a parallel bilayer of GaSe-type AlSe on PtSe2 midway between AbC AbbA and AbC BccB stacking (sites lettered from the bottom, anions in capitals, strained to a common lattice) was studied in rev-vdW-DF2 (remark: not checked against measurements; sensitive to the choice of valence shells), where its energy relative to AbC AbbA stacking equals 18.46 meV per unit cell and its interlayer spacing between the facing atomic planes equals 3.246 Å.
Within optB86b-vdW, a bilayer of GaSe-type Ga2SSe (Se-Ga-Ga-S from the bottom) on HfS2 in AbC CaaC stacking (sites lettered from the bottom, anions in capitals, strained to a common lattice) (remark: not checked against measurements; sensitive to the choice of valence shells) is found to have an energy relative to AbC AbbA stacking of 68.79 meV per unit cell and an interlayer spacing between the facing atomic planes of 3.647 Å.